Computed values

| compound | symmetry | theory | result |
|---|---|---|---|
| Bi2NiPdO6 | P2_1/c, No. 14 | r2SCAN+U | shortest Pd–O distance 2.01 Å; shortest Ni–O distance 2.06 Å; shortest Bi–O distance 2.31 Å |
| NaTl2ScCl6 | P2_1/c, No. 14 | r2SCAN+rVV10 | shortest Sc–Cl distance 2.48 Å; shortest Na–Cl distance 2.71 Å; shortest Tl–Cl distance 3.20 Å |
| RbKZn2As2 | P-3m1, No. 164 | r2SCAN+rVV10 | shortest Zn–As distance 2.43 Å; shortest K–Zn distance 3.50 Å; shortest Rb–As distance 3.64 Å |
| LaPd3B | P4mm, No. 99 | r²SCAN | shortest Pd–B distance 2.17 Å; shortest La–Pd distance 2.93 Å |
| YSc2AuC | P4/mmm, No. 123 | r²SCAN | shortest Sc–C distance 2.22 Å; shortest Y–C distance 2.47 Å; shortest Y–Au distance 3.14 Å |
| Pt3Ga7 | Im-3m, No. 229 | r²SCAN | shortest Pt–Ga distance 2.57 Å |
| La5Ru2Pd | I4/mcm | r²SCAN | shortest La–Ru distance 2.84 Å; shortest La–Pd distance 3.34 Å |
| Ba2Sr3InAl5 | P-6m2, No. 187 | r²SCAN | shortest Al–Al distance 2.71 Å; shortest Sr–Al distance 3.43 Å; shortest Sr–In distance 3.43 Å; shortest Ba–Al distance 3.67 Å |
| YPd2Sn | P2_1/m, No. 11 | r²SCAN | shortest Pd–Sn distance 2.79 Å; shortest Y–Pd distance 2.79 Å |
| C16H20O3S | Cc, No. 9 | r2SCAN+rVV10 | shortest H–O distance 0.98 Å; shortest C–H distance 1.08 Å; shortest C–O distance 1.34 Å; shortest C–C distance 1.37 Å; shortest O–S distance 1.45 Å |
| Ba3Zn2Sn7 | Cmmm | r²SCAN | shortest Zn–Sn distance 2.68 Å; shortest Ba–Sn distance 3.47 Å |
| Y3RuPt2 | P4/mmm, No. 123 | r²SCAN | shortest Y–Ru distance 2.95 Å; shortest Y–Pt distance 2.99 Å |